Au2Al in Fm-3m by DFT (r2SCAN) => lattice constant a 6.039 Å, density 12.70 g/cm³, mean distance to the nearest neighbour 2.615 Å
VTiCN in R3m, at 7.5 GPa by DFT (r2SCAN) => lattice constant a 2.940 Å, lattice constant c 14.49 Å, density 5.735 g/cm³, mean distance to the nearest neighbour 2.067 Å, shortest distance from C to its first shell of neighbours 2.042 Å, longest distance from C to its first shell of neighbours 2.090 Å
Rh2Sn3Pb in Fmm2 by DFT (r2SCAN) => lattice constant a 5.778 Å, lattice constant b 9.278 Å, lattice constant c 9.100 Å, density 10.47 g/cm³, mean distance to the nearest neighbour 2.806 Å, shortest distance from Sn to its first shell of neighbours 2.788 Å
RbNaPtF6 in P312 by hybrid DFT (HSE06) => lattice constant a 5.757 Å, lattice constant c 5.914 Å, density 4.085 g/cm³, mean distance to the nearest neighbour 2.080 Å
HfTaNi6 in P-6m2 by DFT (r2SCAN) => lattice constant a 5.157 Å, lattice constant c 4.259 Å, density 12.05 g/cm³, mean distance to the nearest neighbour 2.500 Å
In7As2Sb5 in R3m, uniaxial [11-20] strain of +0.75% by DFT-PBEsol => lattice constant a 4.525 Å, lattice constant c 77.42 Å, density 5.639 g/cm³, mean distance to the nearest neighbour 2.741 Å, shortest distance from Sb to its first shell of neighbours 2.797 Å, longest distance from Sb to its first shell of neighbours 2.835 Å
rock-salt NaF in Fm-3m, -1.5% biaxial strain in the (111) plane by DFT (r2SCAN) => lattice constant a 4.552 Å, density 2.957 g/cm³, mean distance to the nearest neighbour 2.276 Å, shortest distance from F to its first shell of neighbours 2.276 Å, longest distance from F to its first shell of neighbours 2.276 Å, strain normal to the (111) plane 1.044 %; vs expt.: unstrained NaF (Fm-3m): density = 2.79 g/cm³ (293 K); unstrained NaF (cubic, Fm-3m): a = 4.62 Å
MnAlSi in Pnma by DFT (r2SCAN) => lattice constant a 6.014 Å, lattice constant b 3.022 Å, lattice constant c 7.819 Å, density 5.141 g/cm³, mean distance to the nearest neighbour 2.435 Å
Fr6Se2IBr in P-6m2, biaxial ε_∥ = +1%, (0001) plane by DFT (r2SCAN) => lattice constant a 8.785 Å, lattice constant c 8.995 Å, density 4.704 g/cm³, mean distance to the nearest neighbour 3.630 Å, shortest distance from Br to its first shell of neighbours 4.393 Å, longest distance from Br to its first shell of neighbours 4.393 Å
MgCu2HfTe4 in I-42m by DFT (r2SCAN) => lattice constant a 6.232 Å, lattice constant c 12.31 Å, density 5.836 g/cm³, mean distance to the nearest neighbour 2.650 Å, mean distance from Cu to its 4 nearest neighbours 2.610 Å
La3YO in Pm-3m, external pressure of 0.5 GPa by DFT (r2SCAN) => lattice constant a 5.177 Å, density 6.244 g/cm³, mean distance to the nearest neighbour 2.803 Å, shortest distance from O to its first shell of neighbours 2.588 Å, longest distance from O to its first shell of neighbours 2.588 Å, change in volume -0.943 %
VNi5 in C2/m, uniaxial [001] strain of +1.5% by DFT (r2SCAN) => lattice constant a 7.908 Å, lattice constant b 3.419 Å, lattice constant c 5.052 Å, density 8.866 g/cm³, mean distance to the nearest neighbour 2.444 Å, shortest distance from Ni to its first shell of neighbours 2.443 Å
rock-salt scandium monosulfide in Fm-3m by DFT (r2SCAN) => lattice constant a 5.208 Å, density 3.621 g/cm³, mean distance to the nearest neighbour 2.604 Å, shortest distance from S to its first shell of neighbours 2.604 Å, longest distance from S to its first shell of neighbours 2.604 Å; vs expt.: a = 5.19 Å (NaCl type, 298 K), density = 3.66 g/cm³ (NaCl type, 298 K)
gallium sesquisulfide in Imm2 by DFT (r2SCAN) => lattice constant a 3.674 Å, lattice constant b 11.13 Å, lattice constant c 5.349 Å, density 3.579 g/cm³, mean distance to the nearest neighbour 2.249 Å, shortest distance from S to its first shell of neighbours 2.203 Å; vs expt.: Ga2S3 (Cc): density = 3.7 g/cm³
Sr2Ir2AlSi in P4mm by DFT (r2SCAN) => lattice constant a 4.256 Å, lattice constant c 7.877 Å, density 7.155 g/cm³, mean distance to the nearest neighbour 2.691 Å, shortest distance from Ir to its first shell of neighbours 2.397 Å, longest distance from Ir to its first shell of neighbours 2.485 Å
CaPdAuAg in I-4m2 by DFT (r2SCAN) => lattice constant a 4.236 Å, lattice constant c 8.344 Å, density 10.01 g/cm³, mean distance to the nearest neighbour 2.973 Å
Cd3GeI8 in R-3m, biaxial ε_∥ = +0.5%, (0001) plane by r²SCAN+rVV10 => lattice constant a 8.523 Å, lattice constant c 20.70 Å, density 5.451 g/cm³, mean distance to the nearest neighbour 2.999 Å, shortest distance from Cd to its first shell of neighbours 2.993 Å, longest distance from Cd to its first shell of neighbours 3.003 Å
Ag3AuTeSe in R3, +1.6% biaxial strain in the (0001) plane by hybrid DFT (HSE06) => lattice constant a 7.737 Å, lattice constant c 8.694 Å, density 8.038 g/cm³, mean distance to the nearest neighbour 2.631 Å, shortest distance from Ag to its first shell of neighbours 2.750 Å, longest distance from Ag to its first shell of neighbours 3.163 Å
CaRh2AlSi in I4mm, external pressure of 5 GPa by DFT (r2SCAN) => lattice constant a 4.128 Å, lattice constant c 9.850 Å, density 5.955 g/cm³, mean distance to the nearest neighbour 2.514 Å, mean distance from the Al site to its 5 nearest neighbours 2.450 Å
TaMoVCrC2 in P4mm, -1% uniaxial strain along [110] by DFT (r2SCAN) => lattice constant a 3.088 Å, lattice constant c 7.153 Å, density 9.831 g/cm³, mean distance to the nearest neighbour 2.028 Å, shortest distance from Ta to its first shell of neighbours 2.156 Å, longest distance from Ta to its first shell of neighbours 2.196 Å
H3SBr in R3m, +1.5% uniaxial strain along [1-100] by HSE06+D3 => lattice constant a 5.548 Å, lattice constant c 8.954 Å, density 2.420 g/cm³, mean distance to the nearest neighbour 1.554 Å, shortest distance from H to its first shell of neighbours 1.382 Å, longest distance from H to its first shell of neighbours 1.385 Å
RbPtO6I in P312, biaxial ε_∥ = -1.6%, (11-20) plane by DFT (r2SCAN) => lattice constant a 5.141 Å, lattice constant c 6.306 Å, density 5.717 g/cm³, mean distance to the nearest neighbour 2.021 Å, shortest distance from Rb to its first shell of neighbours 2.823 Å, longest distance from Rb to its first shell of neighbours 2.831 Å
RbCrS2 in R3m by hybrid DFT (HSE06) => lattice constant a 3.664 Å, lattice constant c 22.32 Å, density 3.871 g/cm³, mean distance to the nearest neighbour 2.650 Å, mean distance from S to its 3 nearest neighbours 2.459 Å
cadmium sulphide in R3m, biaxial ε_∥ = +0.75%, (0001) plane by hybrid DFT (HSE06) => lattice constant a 4.199 Å, lattice constant c 50.51 Å, density 4.666 g/cm³, mean distance to the nearest neighbour 2.556 Å, shortest distance from S to its first shell of neighbours 2.555 Å, longest distance from S to its first shell of neighbours 2.559 Å; vs expt.: unstrained CdS (phase not stated): density = 4.82 g/cm³ (single crystal, hexagonal, class 6mm)